Simulation summary

polar orthorhombic (Pca21) ZrO2 with La on 6.25% of the cation sites and W on 3.12% of the cation sites, stress-free, one quasi-random Zr29La2WO64 cell by r²SCAN+rVV10 (remark: not checked against measurements) => mean high-frequency relative permittivity 5.09
Gd-doped tetragonal (P42/nmc) ZrO2 with Gd on 6.25% of cation sites and compensating vacancies on 1.56% of O sites, clamped to the polar phase's (001) plane at -1% biaxial strain, in its own lowest orientation, one quasi-random Zr30Gd2O63 cell by DFT (r2SCAN) (remark: not checked against measurements) => mean high-frequency relative permittivity 5.01
P42/nmc-phase ZrO2 whose cation sites are 3.12% Ga and whose anion sites are 1.56% F, stress-free, one quasi-random Zr31GaO63F cell by DFT-PBEsol (remark: not checked against measurements) => mean high-frequency relative permittivity 5.50
polar orthorhombic Hf0.5Zr0.5O2 (space group 29) with cation-site Y at 12.5% and compensating O vacancies on 3.12% of the O sublattice, stress-free, one quasi-random Hf14Zr14Y4O62 cell by DFT (r2SCAN) (remark: not checked against measurements) => mean high-frequency relative permittivity 4.70
Er-doped tetragonal (P42/nmc) Hf0.5Zr0.5O2 with Er on 18.8% of cation sites and compensating vacancies on 4.69% of O sites, stress-free, one quasi-random Hf13Zr13Er6O61 cell by DFT (r2SCAN) (remark: not checked against measurements; the tetragonal cell is distorted, and is tetragonal only on average; nearer to cubic than to tetragonal) => mean high-frequency relative permittivity 4.72
vacancy-compensated P42/nmc ZrO2 with 12.5 cation% La and 3.12% of the O sites empty (dopants filling adjacent cation layers in sequence, layer normal along c of the polar phase), stress-free, Zr28La4O62 cell by DFT (r2SCAN) (remark: not checked against measurements; the tetragonal cell is distorted, and is tetragonal only on average) => mean high-frequency relative permittivity 4.95
P21/c HfO2 with 6.25% of the cations replaced by Sr, charge-balanced by O vacancies at 3.12% site concentration, stress-free, one quasi-random Hf30Sr2O62 cell by r²SCAN+rVV10 (remark: not checked against measurements) => mean high-frequency relative permittivity 4.46
P42/nmc-phase ZrO2 whose cation sites are 3.12% Sc and whose anion sites are 1.56% Cl, stress-free, one quasi-random Zr31ScO63Cl cell by DFT (r2SCAN) (remark: not checked against measurements; the tetragonal cell is distorted, and is tetragonal only on average; the atoms moved further after the cell was relaxed, which leaves some stress) => mean high-frequency relative permittivity 4.99
P21/c-HfO2, stress-free by DFT-PBEsol (remark: not checked against measurements) => mean high-frequency relative permittivity 4.95
tetragonal (P42/nmc) ZrO2 with Dy on 18.8% of the cation sites and compensating vacancies on 4.69% of the O sites, stress-free, one quasi-random Zr26Dy6O61 cell by hybrid DFT (HSE06) (remark: not checked against measurements; the tetragonal cell is distorted, and is tetragonal only on average; nearer to cubic than to tetragonal) => mean high-frequency relative permittivity 4.53
tetragonal (P42/nmc) ZrO2 with Y on 6.25% of the cation sites and compensating vacancies on 1.56% of the O sites, clamped to the polar phase's (111) plane at +3% biaxial strain, in its own lowest orientation, one quasi-random Zr30Y2O63 cell by DFT-PBEsol (remark: not checked against measurements; the tetragonal cell is distorted, and is tetragonal only on average) => mean high-frequency relative permittivity 5.37
Ce-doped polar orthorhombic (Pca2_1) HfO2 with Ce on 6.25% of cation sites, the dopants filling adjacent cation planes normal to the polar phase's c axis in turn, stress-free, Hf30Ce2O64 cell by r²SCAN+rVV10 (remark: not checked against measurements) => mean high-frequency relative permittivity 4.88
polar orthorhombic HfO2 (space group 29) with cation-site Ca at 9.38% and compensating O vacancies on 4.69% of the O sublattice, stress-free, one quasi-random Hf29Ca3O61 cell by DFT (r2SCAN) (remark: not checked against measurements; the polar phase is strongly distorted; a more distorted form of the stress-free polar phase is lower) => mean high-frequency relative permittivity 4.52
tetragonal (P42/nmc) HfO2 with Gd on 6.25% of the cation sites and Ta on 6.25% of the cation sites, stress-free, one quasi-random Hf28Gd2Ta2O64 cell by r²SCAN+rVV10 (remark: not checked against measurements; the tetragonal cell is distorted, and is tetragonal only on average) => mean high-frequency relative permittivity 4.77
polar orthorhombic ZrO2 (space group 29) with cation-site Mg at 9.38% and compensating O vacancies on 4.69% of the O sublattice, stress-free, one quasi-random Zr29Mg3O61 cell by hybrid DFT (HSE06) (remark: not checked against measurements; a more distorted form of the stress-free polar phase is lower) => mean high-frequency relative permittivity 4.47
Ce-substituted ZrO2 with the tetragonal P42/nmc structure and an Ce cation fraction of 12.5%, clamped to the polar phase's (111) plane at +2% biaxial strain, in its own lowest orientation, one quasi-random Zr28Ce4O64 cell by DFT (r2SCAN) (remark: not checked against measurements; the tetragonal cell is distorted, and is tetragonal only on average) => mean high-frequency relative permittivity 5.24
tetragonal (P42/nmc) Hf0.5Zr0.5O2, clamped to the polar phase's (011) plane at 0% biaxial strain, in its own lowest orientation, one quasi-random Hf16Zr16O64 cell by DFT (LDA) (remark: not checked against measurements) => mean high-frequency relative permittivity 5.37
La- and Ta-codoped o-HfO2 (Pca2₁), La at 6.25% and Ta at 6.25% of the cation sublattice, stress-free, one quasi-random Hf28La2Ta2O64 cell by hybrid DFT (HSE06) (remark: not checked against measurements) => mean high-frequency relative permittivity 4.46
Sb-doped tetragonal (P42/nmc) ZrO2 with Sb on 6.25% of cation sites and compensating vacancies on 1.56% of O sites, stress-free, one quasi-random Zr30Sb2O63 cell by DFT (r2SCAN) (remark: not checked against measurements; the tetragonal cell is distorted, and is tetragonal only on average) => mean high-frequency relative permittivity 5.14
polar orthorhombic (Pca21) HfO2 with Y on 12.5% of the cation sites and Nb on 12.5% of the cation sites, stress-free, one quasi-random Hf24Y4Nb4O64 cell by DFT (r2SCAN) (remark: not checked against measurements) => mean high-frequency relative permittivity 4.85
polar orthorhombic (Pca21) ZrO2 with Al on 12.5% of the cation sites and F on 6.25% of the anion sites, stress-free, one quasi-random Zr28Al4O60F4 cell by r²SCAN+rVV10 (remark: not checked against measurements; the polar phase is strongly distorted; a more distorted form of the stress-free polar phase is lower) => mean high-frequency relative permittivity 4.68
tetragonal (P42/nmc) Hf0.5Zr0.5O2 with Ga on 12.5% of the cation sites and compensating vacancies on 3.12% of the O sites, clamped to the polar phase's (001) plane at -2% biaxial strain, in its own lowest orientation, one quasi-random Hf14Zr14Ga4O62 cell by DFT (LDA) (remark: not checked against measurements; the tetragonal cell is distorted, and is tetragonal only on average) => mean high-frequency relative permittivity 5.22
Ti-substituted Hf0.5Zr0.5O2 with the tetragonal P42/nmc structure and an Ti cation fraction of 6.25%, clamped to the polar phase's (111) plane at -2% biaxial strain, in its own lowest orientation, one quasi-random Hf15Zr15Ti2O64 cell by DFT (LDA) (remark: not checked against measurements; the tetragonal cell is distorted, and is tetragonal only on average) => mean high-frequency relative permittivity 5.36
P21/c Hf0.5Zr0.5O2 with 18.8% of the cations replaced by Nd, charge-balanced by O vacancies at 4.69% site concentration, stress-free, one quasi-random Hf13Zr13Nd6O61 cell by DFT-PBEsol (remark: not checked against measurements; a more distorted form of the stress-free monoclinic phase is lower) => mean high-frequency relative permittivity 4.96